Simulation summary

compound & symmetry & case & functional & remark & result \\
\hline
α-cristobalite SiO₂(101) slab with single (Q3) silanols at a coverage of 4.9 nm⁻² & - & C atom (in C7H17HfN2O2; bonded to 3 H and C; one of 2 alike) of the adsorbed product of the step O-Hf(NEtMe)3* + HCOOH → O-Hf(NEtMe)2(O2CH)* + HNEtMe (earlier: Hf(NEtMe)4 binds at O-H and loses NEtMe as HNEtMe), 0.61 nm⁻² coverage & r²SCAN ΔSCF on r²SCAN+rVV10 geometries & its lab check passed, but had no case like this; the product may have lower forms & C 1s core ionization energy (relative to the vacuum level of the surface with no adsorbate, calibrated using one experimental peak) 289.83 eV \\
m-hafnia & - & defect pair of an aluminum atom occupying a hafnium lattice site and a lutetium atom occupying a hafnium lattice site, charge -1, spin 1/2, about C1 symmetry, nucleus: Al with 6 O at 1.85 to 2.16 Å, part of the defect, 1.89 Å from the atom with the most spin & HSE06 & this charge is never the stable one; the isotropic part lacks core polarization & principal ²⁷Al hyperfine coupling of smallest magnitude -12.0 MHz; intermediate-magnitude principal component of A(²⁷Al) -14.2 MHz; principal ²⁷Al hyperfine coupling of largest magnitude -14.8 MHz \\
clean, distorted cubic TaN(100) surface & - & N atom (bonded to 2 C and Si, and to Ta of the surface; one of 2 alike) of intact adsorbed SiH2(NEt2)2, 0.65 nm⁻² coverage & r²SCAN+rVV10 & the thin slab distorts; the surface is metastable, as it has a lower form & minimum bond distance r_min(N–C) 1.49 Å; largest bond length d(N–C) 1.50 Å; internuclear distance of the nitrogen-silicon bond 1.84 Å; interatomic distance of the N-Ta bond (adsorbate to substrate) 2.49 Å; perpendicular height above the outermost heavy atom of the adsorbate-free substrate 1.8 Å \\
non-crystalline Ga-Zn oxide of metal composition Ga:Zn = 1:2 & - & O atom (bonded to 2 Ga and 1 Zn; 2.67 Å from the defect) at an O vacancy with one H 3.8 Å away (charge -1; as H on metal; the missing O was bonded to 2 Ga and 1 Zn; the metals nearest to the vacant site are Zn at 1.7 Å, Ga at 1.8 Å, Zn at 2.1 Å, Zn at 2.4 Å and Zn at 2.8 Å) & r²SCAN & not checked against measurements; a learned potential made the glass; metals trap two of the electrons, and in HSE06 such forms are almost never as stable as charge +1; without the cell's charged background, about 0.2 eV higher per unit of positive charge; with the core hole its sign may differ & initial-state oxygen 1s core-electron binding energy minus its mean value in the film without defects -0.02 eV; initial-state chemical shift of the O 1s XPS binding energy from the same atom's defect-free value -0.30 eV \\
initially clean NiAl(110) with 4.3 Cl atoms added per nm² & - & recoil ejection of Al from the surface, kick along the outward normal to the Al atom, which has 6 Al-Ni, 4 Al-Al and 1 Al-Cl bonds to the surface and lies 1.92 Å below the highest atom, 0.92 nm² cell at 0 K & r²SCAN molecular dynamics & not checked against measurements; it probably has to squeeze past another atom; a weaker kick sends it skimming sideways, and might free it in the end & Eth for recoil ejection 9.04 eV; ratio of threshold recoil energy to frozen-atom removal energy 1.55 \\
a free-standing (100) film of 6 cation layers cut from antipolar orthorhombic (Pbca) ZrO2 & - & indexed on a 10.1 × 5.3 × 5.1 Å cell, with 1 × (O replaced by 2 F) on each face per 27 Å² cell & PBEsol on r²SCAN+rVV10 geometries & not checked against measurements; the bare film is only metastable & reaction energy relative to the bare film per O replaced by 2 F, consuming HF and releasing H₂O (negative if favorable) -2.314 eV \\
amorphous 1:1:2 indium-gallium-zinc oxide & - & Zn atom (neighbours O at 1.92, 1.96, 2.06 and 2.09 Å; nearest metal Zn at 2.95 Å; 2.49 Å from the defect) at interstitial H (charge +1; as a hydroxyl; nearest metals Zn at 2.4 Å, Zn at 2.4 Å, Zn at 2.5 Å, In at 2.7 Å and Zn at 2.8 Å) & r²SCAN & not checked against measurements; a learned potential made the glass; includes a lasting rearrangement of the glass; without the cell's charged background, about 0.2 eV higher per unit of positive charge; with the core hole its sign may differ & initial-state zinc 1s core-electron binding energy minus its mean value in the film without defects 0.12 eV; initial-state chemical shift of the Zn 1s XPS binding energy from the same atom's defect-free value -0.69 eV \\
O3 adsorbed on Ru(10-15) precovered with 8.9 O per nm² & - & 1.35 nm² cell & rev-vdW-DF2 & an adsorbed state may be short-lived; it may split as it lands; the search may have missed a lower arrangement of the layer & net QTAIM charge on the adsorbate -0.63 e; adsorption-induced work function change 0.25 eV; highest unscaled harmonic adsorbate frequency ω_max 803 cm^-1 \\
gaseous OsOF2 & - & name: difluorooxoosmium & G0W0@ωB97X-D3(BJ)//ωB97X-D3(BJ) & not checked against measurements & IE of occupied level 7, numbered from the top with degenerate levels merged 16.4 eV; IE of occupied level 8, numbered from the top with degenerate levels merged 17.1 eV; IE of occupied level 9, numbered from the top with degenerate levels merged 17.5 eV; IE of occupied level 10, numbered from the top with degenerate levels merged 18.0 eV; IE of occupied level 11, numbered from the top with degenerate levels merged 31.2 eV; IE of occupied level 12, numbered from the top with degenerate levels merged 36.8 eV \\
low-density amorphous InGaZnO₄ (4.75 g/cm³) & - & O atom (neighbours In at 2.13 Å (which has 4 O), In at 2.13 Å (5 O), Zn at 2.17 Å (4 O), In at 2.27 Å (5 O); 2.28 Å from the defect) at an O vacancy (charge +2; the missing O was bonded to 3 In and 1 Ga; nearest metals In at 2.4 Å, In at 2.6 Å, Ga at 2.7 Å, In at 3.0 Å and Zn at 3.6 Å), broadening of 1 eV, energy axis shifted so the ZnO peak matches experiment & r²SCAN with half a core hole & not checked against measurements; a learned potential made the glass; the structure isn't a minimum in HSE06; includes a lasting rearrangement of the glass & maximum cross-section σ_max of the 1st of 3 O K-edge absorption peaks 1.06 Mb; σ_peak (O K-edge, 2nd of 3 peaks) 0.91 Mb; oxygen K-edge X-ray absorption cross section at peak 3 of 3 0.73 Mb \\
gaseous Co(NH2)(cod) & - & name: amido(1,5-cyclooctadiene)cobalt & binary-encounter-Bethe (BEB) theory on G0W0 levels//ωB97X-D3(BJ) & not checked against measurements & Maxwellian EII rate coefficient at kT_e = 2 eV 1.4e-15 m³/s; Maxwellian EII rate coefficient at kT_e = 3 eV 8.3e-15 m³/s; Maxwellian EII rate coefficient at kT_e = 5 eV 4.4e-14 m³/s; Maxwellian EII rate coefficient at kT_e = 10 eV 2.1e-13 m³/s \\
chlorine incorporated in place of oxygen in an amorphous In-Zn-O network (In-to-Zn ratio of 1 to 5) & - & O site whose first shell was Zn at 1.94, 1.94, 2.03 and 2.14 Å, electron chemical potential at the CBM, atomic chemical potentials set by ½Cl₂ and ½O₂ & DD-PBE0 & a learned potential made the glass; not checked against measurements; one site in one model; includes a lasting rearrangement of the glass & ΔEf (charge +1) 0.87 eV \\
surface-bound CH₃ on the (100) facet of iridium & - & 1.19 nm² of surface per periodic cell & rev-vdW-DF2 & at best metastable in rev-vdW-DF2; a forced packing, past saturation & average E_ads at 13.4 adsorbates/nm², negative for exothermic adsorption -1.26 eV \\
charge-neutral 180° DW in monolayer NbOI₂-type TiOI₂ & - & started between two chains, two walls per 4 cells & PBEsol & not checked against measurements; the wall may be at a saddle, and functionals differ widely & domain wall energy (negative if stripe domains are favored) 0.66 meV/Å; domain wall thickness from the maximum gradient between adjacent rows 3.9 Å; ratio of the peak polar displacement between domain walls to that of the monodomain layer 1 \\
amorphous 1:2:1 indium-gallium-zinc oxide & - & In atom (with a share of the trapped electrons; neighbours O at 2.10, 2.19, 2.25 and 2.30 Å; nearest metal Ga at 2.67 Å; 1.52 Å from the defect) at an O vacancy with one H 3.5 Å away (charge -1; as H on metal; the missing O was bonded to 1 In and 2 Ga; the metals nearest to the vacant site are In at 1.5 Å, Ga at 1.7 Å, In at 2.6 Å, Ga at 2.9 Å and Ga at 3.2 Å) & LAK ΔSCF on r²SCAN geometries & not checked against measurements; a learned potential made the glass; metals trap two of the electrons, and in HSE06 such forms are almost never as stable as charge +1; without the cell's charged background, about 0.2 eV higher per unit of positive charge & core-electron binding energy shift ΔCEBE of In 3d from the In mean in the defect-free film -0.86 eV \\
bismuth in place of an molybdenum atom in amorphous Mo₂C & - & averaged over sites & PBEsol on r²SCAN geometries & not checked against measurements; a learned potential made the glass; some hops end in hardly any well; only 2 sites gave a value; sites were chosen for an easy hop of the host's atom & Em into a neighbouring V_Mo 0.60 eV \\
the reaction Ti(N(CH3)2)2Cl2* → Ti(CH3NCH2)(N(CH3)2)Cl2* + H* on Al-terminated Al3Ti(110) precovered with 8.6 Cl per nm² & - & 1.4 nm² cell & rev-vdW-DF2 & this method missed its lab check on clean surfaces' barriers; the surface itself rearranges; may include a further rebuilding of the surface; the layer is metastable; it binds differently on the clean surface & coverage-induced shift of the transition-state energy from its clean-surface value, both relative to the gas phase 1.25 eV \\
[WO₂(H₃SiO₄)₂(OH)]⁻ in aqueous solution & - & distorted trigonal bipyramidal, singlet, ligand bound by 2 O, protonated at O ×6; ligand, in any protonation state: silicate & B3LYP-D4/C-PCM with no outer waters & - & W–O(ligand) bond length 1.989 Å; d_min(W=O) 1.739 Å; longest W–oxo distance 1.756 Å; tungsten–hydroxide bond length 1.955 Å \\
single nickel adatom at an A-type step, with its square microfacet, on Pt(111) & - & - & PBEsol & the same calculation in r2SCAN+rVV10 missed its lab check on barriers & Ea for hopping on the upper terrace 0.239 eV; barrier for adatom descent by rolling over the step edge, from the upper-edge site 0.483 eV; Ehrlich–Schwoebel barrier for hopping (step-descent saddle energy minus terrace saddle energy) 0.132 eV; exchange barrier for interlayer transport down the step, measured from the upper-edge site 0.448 eV; ΔEES for the exchange mechanism, ETS(descent) − ETS(terrace) 0.096 eV \\
titanium disilicide & Fddd, No. 70 & Ru randomly substituted for Ti, 36% of Ti sites, equivalent to 11.9 per 100 total lattice sites & PBEsol & - & DOS at EF 0.34 states/(eV atom) \\
V_O with added S near the a-La₂O₃/a-SiO₂ interface & - & z = 1.8 Å into amorphous La₂O₃, with z = 0 at interface 1 & r²SCAN & one site in one model; a lower electronic state wasn't relaxed; the defect moves or rebonds away from this site; includes a wider rearrangement of the stack; its depth differs with its charge; not checked against measurements & S binding energy at fixed charge state q = 0 (free-atom reference, positive = bound) 8.16 eV; binding energy of S relative to a free S atom (positive if bound), Fermi level at the CBM of amorphous La₂O₃ 8.16 eV \\
aqueous conversion of [Cr(C2H8N2)2(H2O)2]³⁺ (octahedral, quartet, ligand bound by 4 amine N) to [Cr(C2H9N2)2(OH)2(H2O)2]³⁺ (octahedral, quartet, ligand bound by 2 amine N, protonated at amine N ×2) & - & balanced by liquid water; ligand, in any protonation state: ethylenediamine & PBE0-D3(BJ)/SMD//B3LYP-D4 with no outer waters & not checked against measurements & ΔG° at 25 °C 27.6 kJ/mol \\
non-crystalline In-Zn oxide of metal composition In:Zn = 5:1 & - & O atom (bonded to 3 In and 1 Zn; 3.25 Å from the defect) at interstitial H (charge -1; as H on metal; nearest metals Zn at 1.7 Å, In at 2.2 Å, In at 2.4 Å, Zn at 3.1 Å and In at 3.1 Å) & r²SCAN & not checked against measurements; a learned potential made the glass; usually not the lowest form at this charge; includes a lasting rearrangement of the glass; without the cell's charged background, about 0.2 eV higher per unit of positive charge; with the core hole its sign may differ & initial-state oxygen 1s core-electron binding energy minus its mean value in the film without defects 0.15 eV; initial-state chemical shift of the O 1s XPS binding energy from the same atom's defect-free value -0.12 eV \\
Si dangling bond back-bonded to two Si and one O near the HfSiO₄/Si(001) interface & - & 0.7 Å into the Si from interface 1, the upper (001) face of Si against HfSiO4, total charge 0, reaction: among the atoms of Si• + HCl, a step that breaks O-Hf and O-H and forms Si-H and Si-Cl & r²SCAN+rVV10 & one path at one site in one model; the start was held apart, and is no minimum; not checked against measurements & initial-state energy relative to the isolated neutral dangling bond and gas-phase HCl 0.31 eV \\